{"formula": "Na3MgPd2Cd4", "sg": "P4/mbm", "xc": "r2SCAN", "total solar absorptance of a smooth, flat surface [%]": 23, "−Re(ε)/Im(ε) at a wavelength of 633 nm": 1.84, "reflectivity R(λ = 633 nm) [%]": 80, "light transmittance τv of a layer of thickness 10 nm under daylight illumination [%]": 40, "reflectance contrast between polarisations at 633 nm [points]": 2, "principal plasma energy ratio ħω_p,mid/ħω_p,max": 0.86}
{"formula": "AuGa2Mg6", "sg": "P-62m, #189", "xc": "r2SCAN", "total solar absorptance of a smooth, flat surface [%]": 24, "−Re(ε)/Im(ε) at a wavelength of 300 nm": 2.25, "reflectivity R(λ = 300 nm) [%]": 78, "light transmittance τv of a layer of thickness 10 nm under daylight illumination [%]": 16, "reflectance contrast between polarisations at 300 nm [points]": 1, "principal plasma energy ratio ħω_p,mid/ħω_p,max": 0.77}
{"formula": "Mg2AuZn3", "sg": "P63/mmc", "xc": "r2SCAN", "total solar absorptance of a smooth, flat surface [%]": 25, "−Re(ε)/Im(ε) at a wavelength of 250 nm": 1.44, "reflectivity R(λ = 250 nm) [%]": 65, "light transmittance τv of a layer of thickness 10 nm under daylight illumination [%]": 18}
{"formula": "pentamolybdenum trisilicide (Mo5Si3)", "sg": "P6_3/mcm, #193", "xc": "r2SCAN", "total solar absorptance of a smooth, flat surface [%]": 40, "−Re(ε)/Im(ε) at a wavelength of 633 nm": 0.00, "reflectivity R(λ = 633 nm) [%]": 52, "reflectance contrast between polarisations at 633 nm [points]": 1, "principal plasma energy ratio ħω_p,mid/ħω_p,max": 0.70}
{"formula": "LuRh", "sg": "Pm-3m, #221", "xc": "r2SCAN", "total solar absorptance of a smooth, flat surface [%]": 39, "−Re(ε)/Im(ε) at a wavelength of 633 nm": 0.60, "reflectivity R(λ = 633 nm) [%]": 58, "light transmittance τv of a layer of thickness 10 nm under daylight illumination [%]": 45}
{"formula": "Ba5Cu42P10", "sg": "P4/mmm, #123", "xc": "r2SCAN", "total solar absorptance of a smooth, flat surface [%]": 43, "−Re(ε)/Im(ε) at a wavelength of 800 nm": 0.37, "reflectivity R(λ = 800 nm) [%]": 57, "light transmittance τv of a layer of thickness 10 nm under daylight illumination [%]": 38, "reflectance contrast between polarisations at 800 nm [points]": 1, "principal plasma energy ratio ħω_p,mid/ħω_p,max": 1}
{"formula": "AlMgY", "sg": "P-62m, #189", "xc": "r2SCAN", "total solar absorptance of a smooth, flat surface [%]": 38, "−Re(ε)/Im(ε) at a wavelength of 300 nm": 0.30, "reflectivity R(λ = 300 nm) [%]": 44, "light transmittance τv of a layer of thickness 10 nm under daylight illumination [%]": 20, "reflectance contrast between polarisations at 300 nm [points]": 1, "principal plasma energy ratio ħω_p,mid/ħω_p,max": 0.62}
{"formula": "BaIrIn2", "sg": "Cmcm", "xc": "r²SCAN+rVV10", "total solar absorptance of a smooth, flat surface [%]": 44, "−Re(ε)/Im(ε) at a wavelength of 800 nm": 0.05}
{"formula": "In2MoS4Ta", "sg": "P-6m2, #187", "xc": "r2SCAN", "total solar absorptance of a smooth, flat surface [%]": 52, "−Re(ε)/Im(ε) at a wavelength of 633 nm": 0.00, "reflectivity R(λ = 633 nm) [%]": 36, "light transmittance τv of a layer of thickness 10 nm under daylight illumination [%]": 42}
{"formula": "AuLi2Na2", "sg": "P4/nmm, #129", "xc": "r2SCAN", "total solar absorptance of a smooth, flat surface [%]": 14, "−Re(ε)/Im(ε) at a wavelength of 555 nm": 3.97, "reflectivity R(λ = 555 nm) [%]": 88, "light transmittance τv of a layer of thickness 10 nm under daylight illumination [%]": 64, "reflectance contrast between polarisations at 555 nm [points]": 3}
{"formula": "Bi2Tl", "sg": "P6/mmm, #191", "xc": "r2SCAN", "total solar absorptance of a smooth, flat surface [%]": 25, "−Re(ε)/Im(ε) at a wavelength of 250 nm": 1.33, "reflectivity R(λ = 250 nm) [%]": 67, "light transmittance τv of a layer of thickness 10 nm under daylight illumination [%]": 28, "reflectance contrast between polarisations at 250 nm [points]": 0}
{"formula": "full-Heusler Pd2SnTi", "xc": "r2SCAN", "total solar absorptance of a smooth, flat surface [%]": 51, "−Re(ε)/Im(ε) at a wavelength of 633 nm": 0.00, "reflectivity R(λ = 633 nm) [%]": 44, "light transmittance τv of a layer of thickness 10 nm under daylight illumination [%]": 23, "reflectance contrast between polarisations at 633 nm [points]": 0, "principal plasma energy ratio ħω_p,mid/ħω_p,max": 1}
{"formula": "HgLi2Na5", "sg": "Pmma, #51", "xc": "r2SCAN", "total solar absorptance of a smooth, flat surface [%]": 16, "−Re(ε)/Im(ε) at a wavelength of 555 nm": 2.54, "reflectivity R(λ = 555 nm) [%]": 78, "light transmittance τv of a layer of thickness 10 nm under daylight illumination [%]": 64, "reflectance contrast between polarisations at 555 nm [points]": 6, "principal plasma energy ratio ħω_p,mid/ħω_p,max": 0.93}
{"formula": "Hg2PdSr", "sg": "Cmcm, #63", "xc": "r2SCAN", "total solar absorptance of a smooth, flat surface [%]": 36, "−Re(ε)/Im(ε) at a wavelength of 532 nm": 0.61, "reflectivity R(λ = 532 nm) [%]": 61, "light transmittance τv of a layer of thickness 10 nm under daylight illumination [%]": 31, "reflectance contrast between polarisations at 532 nm [points]": 8}
{"formula": "Li2Mg2AuCd5", "sg": "R-3m", "xc": "r2SCAN", "total solar absorptance of a smooth, flat surface [%]": 18, "−Re(ε)/Im(ε) at a wavelength of 300 nm": 1.68, "reflectivity R(λ = 300 nm) [%]": 68, "light transmittance τv of a layer of thickness 10 nm under daylight illumination [%]": 19, "reflectance contrast between polarisations at 300 nm [points]": 3, "principal plasma energy ratio ħω_p,mid/ħω_p,max": 1}
{"formula": "Ir4Mo3Sn8", "sg": "P-3m1, #164", "xc": "r2SCAN", "total solar absorptance of a smooth, flat surface [%]": 45, "−Re(ε)/Im(ε) at a wavelength of 633 nm": 0.00, "reflectivity R(λ = 633 nm) [%]": 49, "light transmittance τv of a layer of thickness 10 nm under daylight illumination [%]": 24, "reflectance contrast between polarisations at 633 nm [points]": 2, "principal plasma energy ratio ħω_p,mid/ħω_p,max": 1}